First-principles data

Calculations on m-Hf0.5Zr0.5O2 (space group P21/c) with substitutional La at 12.5% and Ge at 6.25% of cation sites plus charge-compensating vacancies at 3.12% of O sites (stress-free, one quasi-random Hf13Zr13La4Ge2O62 cell) with r²SCAN+rVV10 yield a unit-cell angle β of 98.3 ° and an average volume per cation of 35.40 Å3.
With r²SCAN+rVV10, we obtain for the P21/c monoclinic phase of ZrO2 with Ti dopants occupying 25% of cation sites (stress-free, one quasi-random Zr24Ti8O64 cell) a unit-cell angle β of 99.2 ° and an average volume per cation of 33.74 Å3.